Calculated properties

formula; case; functional; remark; result
gaseous GaBr2; name: gallium dibromide; binary-encounter-Bethe (BEB) theory on G0W0 levels//ωB97X-D3(BJ); not checked against measurements; electron energy at the ionization cross section maximum 62 eV
4H-CSi; pair made of As replacing Si and Mg replacing Si, lowest-energy structure taken separately for each charge; r2SCAN; not checked against measurements; "relaxation volume for q = -1, EF at the VBM 9.6 Å³; relaxation volume for q = -1, EF at the CBM 9.2 Å³; gradient of formation energy against tensile biaxial strain, (001) plane, charge -1, p-type limit (EF at VBM) -229 meV/%; dE_f/dε for uniaxial stress ∥ [100] (ε > 0 in tension, q = -1, EF = E_VBM, min. over orientations) -94 meV/%; strain coefficient of the formation energy (tension positive) for uniaxial loading along [100] with free lateral relaxation, most positive over orientations, charge -1, Fermi level at EV -90 meV/%"
magnesium oxide MgO; pair made of Ti replacing Mg and a missing O atom, charge +1, spin 1/2, about C2v symmetry, nucleus: Mg with 5 O at 2.06 to 2.10 Å, 4.23 Å from the atom with the most spin; r²SCAN on HSE06 geometries; -; "e²qQ/h for ²⁵Mg 3.28 MHz; N↑ − N↓ in the atom's Voronoi cell -0.021 electrons"
NH2/NH-terminated β-Si3N4(10-10) (4.5 NH2 nm⁻², 4.5 NH nm⁻²); "band of the twist of NH2 bonded to Hf and Si (mixed with the wag of NH2 bonded to Hf and Si; one mode per cell) at the reacting site after the step N-H* + HfCl4 → N-HfCl3* + HCl, computational cell 1.3 nm² in area"; r²SCAN+rVV10; the product may have lower forms; weight of the assigned motion in the band 47 %